DFT results

formula, symmetry, case, functional, remark, result
HgCd5S5Se, "P3m1, no. 156", "neutral vacant Cd site (site 1 of 5), periodic cell with 36 atoms", PBE0, doubtful, net spin moment of the cell 0.497 μB; largest spin moment on one atom 0.064 μB
GeSi2O6, "C2, no. 5", "Si-site Ga, 25% Ga doping", PBEsol, -, net spin moment of the cell 1 μB; largest spin moment on one atom 0.143 μB
Sn5SiGe6, "P3m1, no. 156", "Ge-site As (site 5 of 6), 5.56% As doping", LDA, doubtful, net spin moment of the cell 0.000 μB; largest spin moment on one atom 0.000 μB
hafnium(IV) selenide (HfSe2), "P-3m1, no. 164", "Se-site As, 1-in-18 doping, with -0.5% equibiaxial strain parallel to (0001)", PBEsol, doubtful, net spin moment of the cell 0.001 μB; largest spin moment on one atom 0.000 μB
K2TaNbO6 (potassium tantalum niobium oxide), "Pm, no. 6", "neutral vacant O site (site 4 of 5), periodic cell with 30 atoms", BLYP, doubtful, net spin moment of the cell 0.292 μB; largest spin moment on one atom 0.094 μB
Hf4S5ClSe2, "P3m1, no. 156", dopants on mutually distant sites, rVV10, "doubtful: the moment doesn't fit the electron count, so bands are partly filled on this k-mesh", net spin moment of the cell 0.520 μB; largest spin moment on one atom 0.049 μB
Sr2GaVO6 (strontium gallium vanadium oxide), "Fm-3m, no. 225", "O-site Cl, site fraction 1/24", r2SCAN, -, net spin moment of the cell 1 μB; largest spin moment on one atom 0.762 μB
AlGaN2 (aluminum gallium nitride), "Cm, no. 8", "neutral vacant Ga site, 32-atom supercell at -1% (11-20) epitaxial strain", AM05, -, net spin moment of the cell 3 μB; largest spin moment on one atom 0.609 μB
Sc2InAlO6, R3, "Pb substituting for Al, 1 in 4", PBEsol, -, net spin moment of the cell 1 μB; largest spin moment on one atom 0.133 μB
Cs4HfZrI12, R-3m, "neutral Cs vacancy (site 1 of 2), 36-atom cell", PBEsol, "doubtful: the moment doesn't fit the electron count, so bands are partly filled on this k-mesh", net spin moment of the cell 0.862 μB; largest spin moment on one atom 0.075 μB
SiGe2N4, "P21/m, no. 11", "neutral vacant Ge site (site 1 of 2), periodic cell with 28 atoms", PBE, doubtful, net spin moment of the cell 4 μB
GeSi5N8, "Pm, no. 6", "N-site O (site 3 of 8), site fraction 1/16", r2SCAN, doubtful, net spin moment of the cell 1 μB
Mo2K3O7I, "P63/mmc, no. 194", "Mo-site Nb, site fraction 1/4", PBEsol, -, net spin moment of the cell 1 μB; largest spin moment on one atom 0.340 μB
zinc-blende AlP, F-43m, "neutral Al vacancy, 54-atom cell", B3LYP, -, net spin moment of the cell 3 μB; largest spin moment on one atom 0.298 μB
ScZnInO4 (scandium zinc indium oxide), "R3m, no. 160", "Sc-site Pb, site fraction 1/4", LDA, doubtful, net spin moment of the cell 0.117 μB; largest spin moment on one atom 0.050 μB
GeSiO4, "Cmmm, no. 65", "Si-site Fe, site fraction 1/4", PBEsol+U, -, net spin moment of the cell 4.03 μB; largest spin moment on one atom 3.789 μB
Sc3InN4, P4/mmm, "Si substituting for N (site 2 of 3), under -2.4% of biaxial strain in the (001) plane, 1 in 16", PBE, "doubtful: the moment doesn't fit the electron count, so bands are partly filled on this k-mesh", net spin moment of the cell 0.525 μB; largest spin moment on one atom 0.092 μB
MgZnSi2N4, P21, "neutral N vacancy (site 4 of 4), 32-atom cell", PBEsol, -, net spin moment of the cell 0.999 μB; largest spin moment on one atom 0.137 μB
TaVP2 (tantalum vanadium phosphide), "C2, no. 5", "vanadium-site Fe (site 2 of 2), 11.1% Fe doping", PBEsol, "doubtful: the moment doesn't fit the electron count, so bands are partly filled on this k-mesh", net spin moment of the cell 1.36 μB; largest spin moment on one atom 1.058 μB
HfZrSe4 (hafnium zirconium selenide), "P-3m1, no. 164", "Se-site Cl (site 4 of 4), site fraction 1/24", PBE+D3(BJ), doubtful, net spin moment of the cell 0.390 μB; largest spin moment on one atom 0.071 μB
InGaTe2 (indium gallium telluride), "P-6m2, no. 187", "In-site Pb, site fraction 1/8", PBE+D3(BJ), "doubtful: the moment doesn't fit the electron count, so bands are partly filled on this k-mesh", net spin moment of the cell 0.556 μB; largest spin moment on one atom 0.050 μB
GaAl3In2N6 (gallium aluminum indium nitride), "P3m1, no. 156", "Ga-site Zn, site fraction 1/4", PBEsol+D3(BJ), doubtful, net spin moment of the cell 0.008 μB; largest spin moment on one atom 0.001 μB
Mn3O4, I41/amd, "Cr substituting for Mn (site 1 of 2), 1 in 12", PBEsol, -, net spin moment of the cell 13 μB; largest spin moment on one atom 4.027 μB
lithia (Li2O), "R-3m, no. 166", "neutral vacant Li site, 24-atom supercell at +1.6% (111) epitaxial strain", r2SCAN, -, net spin moment of the cell 1 μB; largest spin moment on one atom 0.186 μB
CuAu-ordered Ga2PAs, P-4m2, "neutral As vacancy, 32-atom cell", PBE, doubtful, net spin moment of the cell 0.039 μB; largest spin moment on one atom 0.002 μB
In6SbAs4P, Cm, "neutral Sb-on-In antisite (site 4 of 4), 36-atom cell", PBEsol, doubtful, net spin moment of the cell 0.217 μB; largest spin moment on one atom 0.032 μB
CsLaZnTe3, Cmcm, "neutral La vacancy, 36-atom cell", r2SCAN, "doubtful: the moment doesn't fit the electron count, so bands are partly filled on this k-mesh", net spin moment of the cell 2 μB; largest spin moment on one atom 0.235 μB
SrAg2ZrTe4, Cmm2, "Ca substituting for Ag, 1 in 8", PBE, -, net spin moment of the cell 0.960 μB; largest spin moment on one atom 0.141 μB
CaF2, Fm-3m, "S substituting for F, 1 in 16", optB88-vdW, -, net spin moment of the cell 1 μB; largest spin moment on one atom 0.739 μB
SnSi7C8, "P3m1, no. 156", "Si-site In (site 5 of 7), 14.3% In doping", r2SCAN, doubtful, net spin moment of the cell 0.286 μB; largest spin moment on one atom 0.169 μB
SnSi5Ge6, "P3m1, no. 156", "neutral vacant Ge site (site 5 of 6), periodic cell with 36 atoms", rSCAN, doubtful, net spin moment of the cell 0.229 μB; largest spin moment on one atom 0.015 μB
CsNiCl3-type caesium cadmium bromide, -, "Cd-site In, site fraction 1/6", PBEsol, -, net spin moment of the cell 1 μB; largest spin moment on one atom 0.345 μB